Simulation summary

With r²SCAN, we obtain for Mn<sub>4</sub>CuC<sub>2</sub>As (P-6m2) a N(E) within ~0.2 eV of E<sub>F</sub> of 0.392 states/eV per atom, a spin polarisation of the electronic states near the Fermi level of -19.75 %, a VRH shear modulus G of 66.67 GPa, an aggregate Young's modulus Y (VRH) of 171.9 GPa, an elastic stiffness coefficient c<sub>11</sub> of 253.3 GPa and an elastic stiffness coefficient c<sub>12</sub> of 117.8 GPa. Calculations on V<sub>2</sub>Nb<sub>2</sub>S<sub>5</sub>Se<sub>3</sub> (Pm) (AFM, alternating (001) planes) with rev-vdW-DF2 yield a mean atomic volume of 19.1 Å³ per atom. Calculations on WTi<sub>2</sub>IrO<sub>8</sub> (Cmm2) (at 15 GPa) with r²SCAN yield a N(E) within ~0.4 eV of E<sub>F</sub> of 0.203 states/eV per atom. With LDA+U, we obtain for In<sub>3</sub>GaTa<sub>4</sub>O<sub>16</sub> (C2) (at the lattice parameters of In<sub>3</sub>GaV<sub>4</sub>O<sub>16</sub>) a computed smallest valence-to-conduction band gap at the same k-point of 4.059 eV. Calculations on Mg<sub>2</sub>MoO<sub>5</sub> (C2) with HSE yield a computed electronic band gap of 3.86 eV. With HSE, we obtain for MoSi<sub>7</sub>C<sub>8</sub> (P3m1) (remark: doubtful: it includes the strain energy of another functional's geometry) a ΔE<sub>f</sub> of -0.15 eV per atom. Calculations on Sr2Ag2CuO2Se2 (I4/mmm) with PBEsol+DMFT yield a maximum dynamically screened moment of a d shell in the paramagnetic state of 0.268 μ_B, a highest instantaneous on-site magnetic moment of the d electrons of 0.764 μ_B and a QP mass enhancement of 1.379. Calculations on C<sub>6</sub>H<sub>8</sub>O<sub>4</sub> (P1) (at 4 GPa) with DD-r²SCANH (remark: doubtful: the cell's symmetry or starting geometry may have kept it from a lower structure) yield a computed electronic band gap of 6.52 eV. Calculations on Ti<sub>2</sub>WAl (P4/mmm) with RPA@r²SCAN yield a ΔE<sub>f</sub> of -0.24 eV per atom. Calculations on Ru<sub>9</sub>Pt (P-6m2) (at 10 GPa) with r²SCAN yield a mean atomic volume of 13.4 Å³ per atom. Calculations on CoNi<sub>3</sub>Si<sub>8</sub> (Cmmm) with r²SCAN yield a unit-cell edge length a of 7.557 angstrom, a unit-cell parameter b of 10.70 angstrom, a lattice parameter c of 3.782 angstrom, a ρ of 4.992 g/cm^3, a mean distance to the closest neighbouring atom of 2.298 angstrom and a shortest Co–neighbor distance in the first coordination shell of 2.285 angstrom. With PET-MAD-S 1.6+D3(BJ) (machine-learned potential), we obtain for SnPt<sub>2</sub>Se<sub>6</sub> (C2/m) a ΔE<sub>f</sub> of -0.45 eV per atom. With HSE, we obtain for Hf<sub>2</sub>WAl<sub>2</sub>Ga (C2/m) a N(E) within ~0.2 eV of E<sub>F</sub> of 0.435 states/eV per atom. Calculations on NbTi<sub>3</sub>P<sub>2</sub> (I4mm) with PET-OMat-S (machine-learned potential) yield a bulk modulus B of 161 GPa. Calculations on Cd2Sn2PSb3 (C2) with MACE-MPA-0+D3(BJ) (machine-learned potential) (remark: without LO-TO splitting) yield a top zone-centre optical mode of 289 1/cm. With GGA-PBEsol, we obtain for TiBi2FeO6 (R-3) a mean atomic volume of 12.1 Å³ per atom. With HSE, we obtain for Zr<sub>3</sub>Pd<sub>2</sub>PtIn<sub>3</sub> (P-62m) (at the lattice parameters of Ti<sub>3</sub>Pd<sub>2</sub>PtIn<sub>3</sub>) (remark: doubtful) a N(E) within ~0.2 eV of E<sub>F</sub> of 0.493 states/eV per atom. Calculations on CuGaTeS (Cc) ((001)-plane biaxial strain: +2%) with GGA-PBEsol yield an elastic strain energy of 4.218 meV/atom and an average in-plane stress (tensile positive) of 1.538 GPa. Calculations on B1 yttrium nitride ([001] axis strained uniaxially by +0.75%) with DFT-LDA yield an elastic strain energy of 0.809 meV/atom and a uniaxial stress (tension positive) of 2.451 GPa. Calculations on LiTlGeF<sub>6</sub> (F-43m) with GGA-PBEsol yield a ρ of 5.170 g/cm^3, a mean distance to the closest neighbouring atom of 1.977 angstrom, a unit-cell edge length a of 7.996 angstrom and an average of the 6 shortest interatomic distances from the Li site of 2.171 angstrom. Calculations on MnFe3PtNi3 (Imm2) with r²SCAN yield a N(E) within ~0.2 eV of E<sub>F</sub> of 0.606 states/eV per atom, a spin polarisation of the electronic states near the Fermi level of -55.22 % and a maximum site-projected spin moment of 3.693 μ_B. Calculations on NbRu5CuAl5 (I-4m2) with HSEsol+SOC yield a mean atomic volume of 13.3 Å³ per atom. Calculations on Mg<sub>2</sub>PbCl<sub>6</sub> (P-31m) with r²SCAN yield a computed smallest valence-to-conduction band gap at the same k-point of 4.763 eV. Calculations on CrAl<sub>2</sub>S<sub>4</sub> (P-1) with PBEsol+DMFT yield a maximum dynamically screened moment of a d shell in the paramagnetic state of 3.861 μ_B and a highest instantaneous on-site magnetic moment of the d electrons of 3.961 μ_B. With r²SCAN+rVV10, we obtain for HfMn<sub>2</sub>Ni<sub>9</sub> (P4/mmm) (+1.5% [100] uniaxial strain, lateral dimensions fixed) a net magnetization of 0.95 μB per atom. With r²SCAN, we obtain for K<sub>2</sub>SrPbSi<sub>2</sub>O<sub>7</sub> (P3) an onset of the high-absorption region (α ≥ 10/μm) of 4.202 eV, a reflectance at 589 nm of 8.368 %, a RI at 589 nm of 1.814, a 589 nm extinction coefficient of 0.000, a RI at 193 nm of 1.702 and a 193 nm extinction coefficient of 0.689. Calculations on ZrRhPdCu (Pmmm) with GGA-PBEsol yield a ΔE<sub>f</sub> of -0.64 eV per atom. Calculations on Li2V2Se3S (P3m1) with HSE yield a computed electronic band gap of 0.59 eV. Calculations on Cr<sub>3</sub>Sn (Pm-3n) with r²SCAN yield a mean atomic volume of 13.4 Å³ per atom. With PET-OMat-S+D3(BJ) (machine-learned potential), we obtain for HfSn<sub>2</sub>SSe<sub>5</sub> (P3m1) ([1-100] axis strained uniaxially by +1.5%) a mean atomic volume of 25.1 Å³ per atom. Calculations on Au<sub>2</sub>NiIn (I4/mmm) with optB86b-vdW yield a ΔE<sub>f</sub> of -0.06 eV per atom. Calculations on Cr3W6Re2 (C2/m) with PET-OMat-S (machine-learned potential) yield a bulk modulus B of 274 GPa.